| Crystal | Case | Functional | Remark | ε(+2/+1) − E_VBM (monoclinic HfO2) [eV] | Energy of the monoclinic HfO2 CBM above the (+2/+1) defect transition level [eV] | ε(+2/+1) − E_VBM, a-SiO2 [eV] | E_CBM(a-SiO2) − ε(+2/+1) [eV] |
|---|---|---|---|---|---|---|---|
| O vacancy near the interface of m-HfO2(001) on a-SiO2 | 2.0 Å from interface 1 in a-SiO2, coordinated by 2 Si | HSE06 | one site in one model; a metastable level; this method missed its lab check | 4.26 | 1.42 | 4.81 | 2.66 |